Computed values

1. the aqueous cleavage of the Si-N bond of Si(OH)3-NH2 (a cluster model of silicon nitride) by water, 4 further explicit waters, in pure water, an alternative to the lowest path found, associative path: ωB97M-V/C-PCM//B3LYP-D4 (remark: this method missed its lab check; ωB97M-V's Si-N barriers are far below those from measured etch rates) ΔG‡(25 °C, largest rise from reactants or any earlier minimum) 68.2 kJ mol⁻¹
2. V_O–S complex near the a-SiO2/a-InGaZnO4 interface, model 2, 5.7 Å into the amorphous SiO2 from interface 1: HSE06 (remark: one site in one model; this method missed its lab check) isotropic S-33 hyperfine coupling constant of the atom with the largest spin density, charge state +1 34.1 MHz
3. (111) face of bare copper, ordered monolayer of the carboxylic acid C13H26O2 (R-COOH → RCOO* + ½ H2, R = dodecyl): r2SCAN+rVV10 on rev-vdW-DF2 geometries (remark: not checked against measurements; a small difference, which magnifies errors) grafting energy per additional molecule between grafting densities of 3.64 and 4.55 nm⁻² (negative = favourable) -1.8 eV, grafting energy per additional molecule between grafting densities of 4.55 and 5.21 nm⁻² (negative = favourable) -1.9 eV
4. fluorinated β-Ga2O3 (010) surface with an F coverage of 11.6 nm⁻², reaction Ga* + F* + Htfac(g) → Ga(tfac)* + HF(g) (tfac = trifluoroacetylacetonate) at a top Ga atom (originally bonded to 3 F and 2 O), 1.37 nm² cell: HSE06-D3(BJ)//r2SCAN+rVV10 (remark: not checked against measurements; a state may be metastable; the surface is metastable, as it has a lower form) reaction energy of the ligand's uptake -0.79 eV
5. a Si dangling bond (backed by two Si and one O) near the interface of HfO2 on Si(001), 0.6 Å into the Si from interface 2, the lower (001) face of Si against HfO2, total charge 0, reaction: Si-H → bare Si + H in a nearby bond: r2SCAN + transition-state theory with a kT/h prefactor (remark: one path at one site in one model; the same calculation in HSE06 missed its lab check) order of magnitude, log10(k/s⁻¹), of the forward rate with zero-point vibrational energy correction at 125 °C -19.2, order of magnitude, log10(k/s⁻¹), of the forward rate with zero-point vibrational energy correction at 400 °C -5.8, base-10 logarithm of the reverse rate constant (s⁻¹) including zero-point energy at 125 °C 7.5, base-10 logarithm of the reverse rate constant (s⁻¹) including zero-point energy at 400 °C 9.9
6. SiO2(0001) (α-quartz, 9.7 geminal SiOH/nm²), etch step (*O)2Si(OH)2 + H2O(g) + NH3(g) → (*O)Si(OH)3 + *OH + NH3(g) (H2O breaking the Si-O back bond, with NH3 as the proton's relay), 1.44 nm² cell: HSE06-D3(BJ)//r2SCAN+rVV10 with a CCSD(T) cluster correction (remark: not checked against measurements; a better way to the gas may need less) desorption energy of the gas-phase product 0.36 eV
7. bare ruthenium(0001), reaction Ru(EtCp)2 → C14H17Ru* + H* (by C-H scission; Ru(EtCp)2 = bis(ethylcyclopentadienyl)ruthenium) at a full inhibitor layer of butylamine (bound by BuNH2 → C4H10N* + ½ H2; 2.5 per nm²), 1.57 nm² cell, gas at 10 Pa: transition-state theory on r2SCAN+rVV10 (remark: not checked against measurements; an unconfirmed saddle; with estimated vibrations) Arrhenius parameter Ea for the rate constant from the adsorbed state at 250 °C 0.71 eV, log10 of the pre-exponential factor for the reaction from the adsorbed state in s⁻¹ at 250 °C 12.8, log10 k_fwd (k_fwd in s⁻¹, adsorbed reactant) at 250 °C 6.0, log10 of the backward rate constant (s⁻¹) at 250 °C 5.3, log10 of the reactive sticking coefficient at 250 °C -4.6
8. cubic cobalt monosilicide (CoSi) [P213, No. 198], P substitutional on Si (PSi): r2SCAN relaxation volume V_rel calculated with a supercell of 216 lattice sites -0.6 Å³, separation between the defect atom and its nearest Co neighbour 2.25 Å, Bader charge of the P defect atom -0.39 e
9. amorphous Ga-Zn oxide (Ga:Zn = 2:1), O atom (neighbours Ga at 1.82 Å (which has 4 O), Ga at 1.84 Å (3 O), Zn at 2.03 Å (4 O); 3.14 Å from the defect) at an O vacancy holding one H (charge 0; as H on metal; the missing O was bonded to 3 Ga; nearest metals Ga at 1.6 Å, Ga at 1.9 Å, Ga at 2.1 Å, Ga at 3.6 Å and Ga at 3.6 Å): LAK on r2SCAN geometries (remark: not checked against measurements; a learned potential made the glass; this form is never the stable one in HSE06) contact hyperfine parameter for O-17 -30.9 MHz, oxygen-17 principal hyperfine parameter A of smallest magnitude -21.0 MHz, intermediate-magnitude ¹⁷O A-tensor principal component -21.7 MHz, ¹⁷O hyperfine coupling Azz (largest-magnitude principal value) -50.1 MHz
10. CsCl-type NiAl bicrystal misoriented by 35.4° with Ni-for-Al substitution at its asymmetric Σ27 (1 -4 1)/(-11 -4 5) boundary, lowest arrangement found, 7.66 antisite atoms per nm²: r2SCAN (remark: not checked against measurements; may depend on the cell's size) average ΔE_seg per antisite with respect to substitution in bulk NiAl (negative values favor segregation) -0.39 eV
11. a-InGaZnO4, O atom (of a hydroxyl; neighbours Ga at 1.89 Å (which has 4 O), Zn at 2.14 Å (4 O), Zn at 2.43 Å (4 O); H at 0.980 Å; 0.98 Å from the defect) at interstitial H (charge -1; as a hydroxyl; nearest metals Ga at 2.3 Å, Ga at 2.4 Å, Ga at 2.7 Å, Zn at 2.7 Å and Zn at 2.7 Å): LAK on r2SCAN geometries (remark: such values missed their lab check; a learned potential made the glass; the structure isn't a minimum in HSE06; it may ionize in a larger cell; metals trap two of the electrons, and in HSE06 such forms are almost never as stable as charge +1; includes a lasting rearrangement of the glass) C_Q(¹⁷O) -5.81 MHz, asymmetry parameter of the nuclear quadrupole interaction 0.62
12. unsupported 12-cation-layer (011) slab cleaved from ferroelectric o-HfO2 (Pca21), polar axis c, with 1 × (OH⁻ added on the positive face and H⁺ added on the negative face) per 37 Å² cell: r2SCAN+rVV10 (remark: not checked against measurements; sensitive to the arrangement of H; the k-mesh can miss a band edge) E_vac − E_CBM(bulk) at the positive polar face 2.57 eV, electron affinity from the bulk CBM at the negative polar surface 1.08 eV
13. gas-phase InH3(C2H4) fragmentation yielding InH3 and C2H4: CCSD(T)//ωB97X-D3(BJ) (remark: not checked against measurements) bond cleavage energy at 0 K 0.32 eV
14. amorphous In-Ga-Zn-O (In:Ga:Zn = 2:1:1), O atom (bonded to 3 In and 1 Ga at 2.07 to 2.20 Å), defect-free, quenched sample 6: r2SCAN (remark: such values missed their lab check; a learned potential made the glass) C_Q(¹⁷O) 3.25 MHz, asymmetry parameter of the nuclear quadrupole interaction 0.74
15. neodymium-doped ZrO2 in the polar Pca2_1 phase, Nd on 6.25% of cation sites with compensating V_O on 1.56% of O sites, (001) film at +2% biaxial strain, one quasi-random Zr30Nd2O63 cell, single domain, axis 1 the long one and 3 along the polarization as counted from fluorite: LDA (remark: not checked against measurements) elastic modulus C11 290 GPa, elastic modulus C22 348 GPa, elastic modulus C33 322 GPa, elastic modulus C23 111 GPa, elastic modulus C13 95 GPa, elastic modulus C12 101 GPa
16. amorphous In-Zn-O with In:Zn = 1:5, Zn atom (bonded to 4 O; 3.52 Å from the defect) at an O vacancy holding one H (charge -1; as H on metal; the missing O was bonded to 3 In; nearest metals In at 2.1 Å, In at 2.1 Å, In at 2.3 Å, In at 3.5 Å and Zn at 3.5 Å): r2SCAN (remark: not checked against measurements; a learned potential made the glass; it may ionize in a larger cell; metals trap two of the electrons, and in HSE06 such forms are almost never as stable as charge +1; without the cell's charged background, about 0.2 eV higher per unit of positive charge; with the core hole its sign may differ) Zn 1s BE shift (initial state only) vs. mean Zn BE of the defect-free film 0.62 eV, Zn 1s BE shift (initial state only, same atom, defective minus pristine) 0.06 eV
17. amorphous In-Ga-Zn-O (In:Ga:Zn = 5:1:3), O atom (bonded to 2 In and 1 Zn; 3.35 Å from the defect) at an O vacancy holding two H (charge +2; as one H on metal and a hydroxyl; the missing O was bonded to 3 In and 1 Zn; nearest metals In at 2.1 Å, In at 2.1 Å, In at 2.6 Å, Zn at 2.7 Å and In at 3.6 Å): r2SCAN (remark: not checked against measurements; a learned potential made the glass; includes a lasting rearrangement of the glass; without the cell's charged background, about 0.2 eV higher per unit of positive charge; with the core hole its sign may differ) O 1s BE shift (initial state only) vs. mean O BE of the defect-free film -0.69 eV, O 1s BE shift (initial state only, same atom, defective minus pristine) -0.13 eV
18. non-crystalline Al2O3 layer over a non-crystalline InGaZnO4 underlayer, Ga atom (bonded to 4 O at 1.88 to 2.15 Å and 1 N at 2.04 Å; bonded to the added N; 1.1 Å into the amorphous InGaZnO4 from the interface) at an O vacancy with added N (charge +1; 0.1 Å into the amorphous InGaZnO4 from the interface) in a stack: PBEsol ΔSCF on HSE06 geometries (remark: atoms' shifts narrowly missed their lab check; one small model of the interface; includes a wider rearrangement of the stack) Ga 2p CLS vs. mean BE inside defect-free a-InGaZnO4 0.41 eV, initial-state component of the Ga 2p binding-energy shift, referenced to the average peak position inside the pristine a-InGaZnO4 0.43 eV, final-state contribution to the Ga 2p core-level shift relative to the mean line inside defect-free amorphous InGaZnO4 -0.02 eV
19. shorted ferroelectric capacitor of (001)-oriented HfO2 (space group Pca2_1) with VO2-terminated SrVO3(001) electrodes, 8 cation planes thick, cubic perovskite SrVO3 strained to fit the film, abrupt single-domain model, polarization counted from cubic fluorite, at the interface that the polarization points toward: r2SCAN+rVV10 (remark: not checked against measurements; the electrode is strained by up to 7.2%; an electrode reconstructed) interplanar distance from the film's interfacial cation layer to the nearest electrode plane 1.90 Å, buckling of the interfacial electrode plane 0.66 Å, areal Bader charge density of the nearer half of the electrode -3.49 e/nm², avg. Bader charge, outermost film O -1.28 e, maximum vertical offset Δz of the film's O from its outermost cations (positive toward the electrode) 0.12 Å
20. monoclinic HZO (HfZrO4) [Pc, No. 7], missing Hf atom (VHf), polar orthorhombic phase, Hf and Zr in alternate (001) planes, charge -1, spin 1/2, about C1 symmetry, nucleus: Zr with 7 O at 2.04 to 2.29 Å, 5.12 Å from the atom with the most spin: HSE06 (remark: the state is in doubt; the isotropic part is numerically unsure by about 3 MHz; the isotropic part lacks core polarization) isotropic hyperfine parameter a for zirconium-91 -0.40 MHz
21. cyclo[CH(SiCl2)CHCHCHCH](a) → Cp(a) + SiCl2(a) step on a NiSi(111) slab with mixed Ni–Si termination: r2SCAN+rVV10//rev-vdW-DF2 (remark: the same calculation in rev-vdW-DF2 missed its lab check; the barrier may be too low, as DFT didn't follow the whole path) forward activation barrier from the adsorbed reactant 0.64 eV
22. gas-phase dissociation AlH(OtBu) → Al(OtBu) + H: ωB97M-V//ωB97X-D3(BJ) (remark: not checked against measurements) bond cleavage energy at 0 K 1.28 eV
23. amorphous In-Ga-Zn-O (In:Ga:Zn = 2:1:2), Zn atom (bonded to 3 O and 1 H; to 4 O without the defect; 1.66 Å from the defect) at an O vacancy holding one H (charge -1; as H on metal; the missing O was bonded to 1 In, 1 Ga and 1 Zn; nearest metals Ga at 1.8 Å, Zn at 2.0 Å, In at 2.5 Å, Zn at 3.0 Å and Zn at 3.3 Å): r2SCAN (remark: not checked against measurements; a learned potential made the glass; it may ionize in a larger cell; metals trap two of the electrons, and in HSE06 such forms are almost never as stable as charge +1; includes a lasting rearrangement of the glass; without the cell's charged background, about 0.2 eV higher per unit of positive charge; with the core hole its sign may differ) Zn 1s BE shift (initial state only) vs. mean Zn BE of the defect-free film 0.96 eV, Zn 1s BE shift (initial state only, same atom, defective minus pristine) 1.00 eV
24. gaseous Si(NMe2), name: (dimethylamido)silicon: B2GP-PLYP-D3(BJ)//ωB97X-D3(BJ) (remark: not checked against measurements) vertical ionisation energy (VIE) 6.43 eV, adiabatic ionization energy (AIE) 6.35 eV
25. O interstitial in amorphous In-Ga-Zn-O (In:Ga:Zn = 4:1:1), at a site where it rests at charge 0 as a peroxide ion, with O bonded to In at 2.21 Å, In at 2.24 Å, and O bonded to In at 2.16 Å, In at 2.19 Å, In at 2.36 Å: HSE06 (relaxed in HSE06) (remark: a learned potential made the glass; not checked against measurements, and a related check on crystals missed; one site in one model; includes a lasting rearrangement of the glass) correlation energy U including structural relaxation -0.82 eV
26. dissociation of AlH(OH2)⁺ into AlH and H2O⁺ in the gas phase: ωB97M-V//ωB97X-D3(BJ) (remark: not checked against measurements) D(0 K) 5.96 eV
27. heavily doped β-Ga2O3 (C2/m) in which Hf occupies 2.5% of the Ga positions (N_Hf = 9.5×10²⁰ cm⁻³), periodic array of neutral dopants, site beside 6 O, at the undoped r2SCAN lattice, no spin-orbit coupling: TASK on r2SCAN geometries (remark: not checked against measurements) M_rms·V_cell for dopant scattering of electrons (q = 0.67 Å⁻¹, states 1.19 eV from Ec) 19 eV Å³
28. butanal adsorbed on Si0.5Ge0.5(100)-(2×1), with one H on each dimer atom, coverage 0.82 per nm², intact: ωB97M-V//r2SCAN+rVV10 (remark: not checked against measurements; one random arrangement of the alloy; at best metastable, as a reacted form is lower in r2SCAN+rVV10) energy of adsorption, negative when adsorption is favorable -0.48 eV
29. amorphous In-Ga-Zn-O (In:Ga:Zn = 1:3:6), O atom (bonded to 2 In, 1 Ga and 1 Zn; 2.68 Å from the defect) at an O vacancy (charge +2; the missing O was bonded to 2 In, 1 Ga and 1 Zn; nearest metals In at 2.0 Å, Zn at 2.2 Å, Ga at 2.3 Å, In at 2.7 Å and Zn at 3.3 Å): LAK on r2SCAN geometries (remark: such values missed their lab check; a learned potential made the glass; includes a lasting rearrangement of the glass) C_Q(¹⁷O) -2.86 MHz
30. Mo(PF2)2(PF3)3* → Mo(PF2)2(PF3)2* + PF3* on Mo(110): rev-vdW-DF2 (remark: this method missed its lab check; a bond is so stretched that an adsorbate may be little more than its pieces; the barrier may be too low, as DFT didn't follow the whole path) forward activation barrier from the adsorbed reactant 0.26 eV
31. β-Si3N4(0001) with 6.0 Si-H and 6.0 NH per nm², HfCl4 adsorbed, 1.50 nm² cell: r2SCAN+rVV10 nearest-neighbour distance from the molecule's Cl to surface H 2.56 Å, total Bader charge of the adsorbed molecule -0.05 e
32. zinc-blende GaAs [F-43m], Be on Ga's site next to interstitial H, charge 0, C3v symmetry, local vibrational mode: the 3rd highest of 4, a bend or wag of H across its bonds to As and Be, 2-fold degenerate: r2SCAN (remark: less sure, as it changed much in a smaller cell) mode kinetic energy fraction on the defect H 0.83, fraction of the mode's kinetic energy on one As atom 1.53 Å from the defect H atom 0.05, mode kinetic energy fraction on the defect Be 0.03